{"compound": "rhombohedral CaHfAs2", "space_group": "R-3m, rhombohedral", "method": "DFT-r2SCAN", "average Bader volume per Ca atom [Å3]": 13.6, "average Bader volume per Hf atom [Å3]": 14.3, "average Bader volume per As atom [Å3]": 31.6}
{"compound": "ThGa2", "space_group": "I41/amd", "method": "DFT-r2SCAN", "average Bader volume per Th atom [Å3]": 24.9, "average Bader volume per Ga atom [Å3]": 20.8}